Crystal & Symmetry & Functional & Nearest neighbours (Zn–Zn) [Å] & Nearest neighbours (Cu–Zn) [Å] \\
\hline
CuZn$_{4}$ & I4/m, tetragonal & r²SCAN & 2.64 & 2.65 \\